Calculated properties

Crystal & Space group & System & Method & Remark & Result & expt. \\
\hline
HfGeO4 & C2/c & Sb substituting for Hf, 1 in 4 & LDA+U & - & computed maximum gap around the Fermi energy 2.153 eV; computed energy gap between occupied and unoccupied states 0.000 eV & - \\
ordered Ge$_{1.5}$Sn$_{1.5}$N$_{4}$ & P-6 & - & DFT-LDA & - & m$_{e}$* 0.21 m0 & - \\
Y2Sc3AlN6 & P3m1 & - & DFT (PBE) & doubtful: it includes the strain energy of another functional's geometry & formation energy per atom -1.67 eV per atom & - \\
body-centered cubic elemental tantalum & - & (001)-oriented surface, 16.4 Å thin film & PET-MAD-S 1.6 (machine-learned potential) & - & surface energy σ 2.80 J/m2 & Ta (bcc, Im-3m): mean surface energy 2.8 J/m² \\
MgAg$_{3}$ & I4/mmm & V$_{Ag}^{0}$ (site 2 of 2), 32 atoms/cell & LAK & - & density of states within about 0.4 eV of the Fermi energy 0.263 states/eV per atom & - \\
MgCdZnO$_{3}$ & Cm & (010)-oriented surface, 6.6 Å thin film & r2SCAN+D3(BJ) & - & computed minimum direct band gap 1.945 eV & - \\
AuIn$_{4}$ & Ccce & - & DFT (PBE) & - & lattice parameter a 6.414 Å; lattice parameter b 12.37 Å; c lattice constant 6.531 Å; density 8.415 g/cm^3; mean nearest-neighbor separation 2.897 Å; average bond length from Au to its 8 closest atoms 2.898 Å & - \\
WMoSe3Te & P3m1 & neutral Mo-on-W antisite (next to 3 Se and 3 Te), 36-atom cell, from the pure elements & DFT (PBE) & doubtful: it includes the strain energy of another functional's geometry & formation energy E$_{f}$ -0.55 eV & - \\